First-principles data

## a-InGaZnO₄ at a low density of 5.24 g/cm³, In atom (bonded to 5 O; 3.38 Å from the defect) at interstitial H (charge +1; as a hydroxyl; nearest metals Ga at 2.5 Å, Zn at 2.5 Å, Zn at 2.9 Å, In at 3.1 Å and In at 3.4 Å)
DFT (r2SCAN) results
remark: not checked against measurements; a learned potential made the glass; without the cell's charged background, about 0.2 eV higher per unit of positive charge; with the core hole its sign may differ
initial-state In 1s binding energy relative to the average for indium in the defect-free film: -0.19 eV
change in the atom's initial-state In 1s binding energy on introducing the defect: -0.01 eV